DFT results

compound; case; theory; remark; onset of the O K-edge absorption (where the cross-section reaches 0.25 Mb) [eV]; centroid of the O K-edge absorption (over 528 to 548 eV) [eV]; peak energy of the O K-edge absorption (1st of 3 peaks) [eV]; peak energy of the O K-edge absorption (2nd of 3 peaks) [eV]; peak energy of the O K-edge absorption (3rd of 3 peaks) [eV]
InGaZnO4 in a low-density amorphous state at 4.75 g/cm³; O atom (neighbours Ga at 1.93 Å (which has 5 O), Zn at 2.09 Å (4 O), Zn at 2.09 Å (4 O), In at 2.17 Å (6 O)), pristine, quenched model 7, 1 eV broadening, energies calibrated against the measured ZnO peak; r2SCAN with a full core hole; "such values missed their lab check; a learned potential made the glass"; 531.98; 538.63; 534.9; 538.5; 542.9